{"compound": "monoclinic Sr3MoN4 (strontium molybdenum nitride)", "space_group": "C2/c, no. 15", "method": "r2SCAN", "κ_lat along the a axis at 300 K from the phonon Boltzmann equation in r2SCAN [W/(m·K)]": 1.65, "lattice thermal conductivity along the b axis at 300 K (BTE, r2SCAN) [W/(m·K)]": 1.63, "phonon thermal conductivity along the c axis at 300 K from r2SCAN Boltzmann transport calculations [W/(m·K)]": 2.09, "MFP below which phonons contribute 50% of κ_lat at 300 K (r²SCAN, BTE) [nm]": 37.8, "κ_L (avg., isotopically pure, 300 K, r2SCAN-BTE) [W/(m·K)]": 1.78, "4-phonon to total scattering rate ratio for heat-carrying modes (phonon BTE, r2SCAN, 300 K) [%]": 8.0}
{"compound": "tetragonal Zn2ZrO4 (zinc zirconium oxide)", "space_group": "P4_322, no. 95", "method": "r2SCAN", "κ_lat along the a axis at 300 K from the phonon Boltzmann equation in r2SCAN [W/(m·K)]": 3.40, "lattice thermal conductivity along the b axis at 300 K (BTE, r2SCAN) [W/(m·K)]": 3.40, "phonon thermal conductivity along the c axis at 300 K from r2SCAN Boltzmann transport calculations [W/(m·K)]": 3.91, "MFP below which phonons contribute 50% of κ_lat at 300 K (r²SCAN, BTE) [nm]": 68.1, "κ_L (avg., isotopically pure, 300 K, r2SCAN-BTE) [W/(m·K)]": 3.59, "4-phonon to total scattering rate ratio for heat-carrying modes (phonon BTE, r2SCAN, 300 K) [%]": 15.2}